{"formula": "Ba16CrMn7O32", "sg": "C2/m", "xc": "r2SCAN+U", "compression modulus [GPa]": 103}